We ran r²SCAN on PaEuP₂ [R-3m, #166] and found that its absorption of a small sphere in water (400 to 700 nm) is 12 μm²/μm³ and its absorption of a small sphere in water (700 to 1350 nm) is 8.8 μm²/μm³.
When Cu₅Pd₆Sb [Cmmm, #65] is calculated with r²SCAN, the absorption of a small sphere in water (400 to 700 nm) is 20 μm²/μm³ and the absorption of a small sphere in water (700 to 1350 nm) is 4.9 μm²/μm³.
When MgZrSb2 [P-3m1] is calculated with r2SCAN+rVV10, the absorption of a small sphere in water (400 to 700 nm) is 16 μm²/μm³ and the absorption of a small sphere in water (700 to 1350 nm) is 6.1 μm²/μm³.
When Al₂La₈Ge [C2/m, #12] is calculated with r²SCAN, the absorption of a small sphere in water (400 to 700 nm) is 15 μm²/μm³ and the absorption of a small sphere in water (700 to 1350 nm) is 4.2 μm²/μm³.
We ran r2SCAN+rVV10 on Pt₂Ba₃Sb₄ [C2/m, #12] and found that its absorption of a small sphere in water (400 to 700 nm) is 15 μm²/μm³ and its absorption of a small sphere in water (700 to 1350 nm) is 6.6 μm²/μm³.
We ran r²SCAN on LaMg10Zn2 [Fmmm] and found that its absorption of a small sphere in water (400 to 700 nm) is 11 μm²/μm³ and its absorption of a small sphere in water (700 to 1350 nm) is 2.5 μm²/μm³.
We ran r²SCAN on Cu2ScSe3 [C2/m] and found that its absorption of a small sphere in water (400 to 700 nm) is 12 μm²/μm³ and its absorption of a small sphere in water (700 to 1350 nm) is 12 μm²/μm³.
We ran r²SCAN on Rh₉RuTi₂ [P4/mmm, #123] and found that its absorption of a small sphere in water (400 to 700 nm) is 6.8 μm²/μm³ and its absorption of a small sphere in water (700 to 1350 nm) is 2.3 μm²/μm³.
When Ga₂Zr₅Sb₂ [Cmce, #64] is calculated with r²SCAN, the absorption of a small sphere in water (400 to 700 nm) is 15 μm²/μm³ and the absorption of a small sphere in water (700 to 1350 nm) is 6.0 μm²/μm³.
We ran r²SCAN on SnCuPdNi [F-43m, #216] and found that its absorption of a small sphere in water (400 to 700 nm) is 27 μm²/μm³ and its absorption of a small sphere in water (700 to 1350 nm) is 7.1 μm²/μm³.
When Sn₄In₄Mg [I4/mmm, #139] is calculated with r²SCAN, the absorption of a small sphere in water (400 to 700 nm) is 4.5 μm²/μm³ and the absorption of a small sphere in water (700 to 1350 nm) is 1.3 μm²/μm³.
We ran r²SCAN on Sn₂Ag₈Mg [C2/m, #12] and found that its absorption of a small sphere in water (400 to 700 nm) is 14 μm²/μm³ and its absorption of a small sphere in water (700 to 1350 nm) is 2.9 μm²/μm³.
When Pd6InTe2 [P-62m] is calculated with r²SCAN, the absorption of a small sphere in water (400 to 700 nm) is 18 μm²/μm³ and the absorption of a small sphere in water (700 to 1350 nm) is 4.9 μm²/μm³.
When Au₂PtCa [P4/mmm, #123] is calculated with r²SCAN, the absorption of a small sphere in water (400 to 700 nm) is 19 μm²/μm³ and the absorption of a small sphere in water (700 to 1350 nm) is 3.8 μm²/μm³.
We ran r²SCAN on GaIrCoNb [I-4m2, #119] and found that its absorption of a small sphere in water (400 to 700 nm) is 8.5 μm²/μm³ and its absorption of a small sphere in water (700 to 1350 nm) is 2.9 μm²/μm³.
When Bi₃Rh₂ [P6₃/mmc, #194] is calculated with r²SCAN, the absorption of a small sphere in water (400 to 700 nm) is 17 μm²/μm³ and the absorption of a small sphere in water (700 to 1350 nm) is 3.8 μm²/μm³.
When PdSrGe [P2₁/c, #14] is calculated with r²SCAN, the absorption of a small sphere in water (400 to 700 nm) is 24 μm²/μm³ and the absorption of a small sphere in water (700 to 1350 nm) is 5.9 μm²/μm³.
When Sn₆Nb₆Ca [P6/mmm, #191] is calculated with r²SCAN, the absorption of a small sphere in water (400 to 700 nm) is 14 μm²/μm³ and the absorption of a small sphere in water (700 to 1350 nm) is 5.2 μm²/μm³.
We ran r²SCAN on Sn₈PdCa₂ [P4/mmm, #123] and found that its absorption of a small sphere in water (400 to 700 nm) is 11 μm²/μm³ and its absorption of a small sphere in water (700 to 1350 nm) is 2.0 μm²/μm³.
We ran r²SCAN on GaPdMg₆ [I4/mmm, #139] and found that its absorption of a small sphere in water (400 to 700 nm) is 8.6 μm²/μm³ and its absorption of a small sphere in water (700 to 1350 nm) is 2.3 μm²/μm³.
We ran r²SCAN on Ga₂InAu₂ [P2₁/m, #11] and found that its absorption of a small sphere in water (400 to 700 nm) is 11 μm²/μm³ and its absorption of a small sphere in water (700 to 1350 nm) is 2.8 μm²/μm³.
When FeCrB [Ima2, #46] is calculated with r²SCAN, the absorption of a small sphere in water (400 to 700 nm) is 11 μm²/μm³ and the absorption of a small sphere in water (700 to 1350 nm) is 3.6 μm²/μm³.
We ran r²SCAN on MgLaSi₂ [I4₁/amd, #141] and found that its absorption of a small sphere in water (400 to 700 nm) is 13 μm²/μm³ and its absorption of a small sphere in water (700 to 1350 nm) is 5.6 μm²/μm³.
We ran r²SCAN on Os₃V₂Si₂ [R3m, #160] and found that its absorption of a small sphere in water (400 to 700 nm) is 5.9 μm²/μm³ and its absorption of a small sphere in water (700 to 1350 nm) is 1.4 μm²/μm³.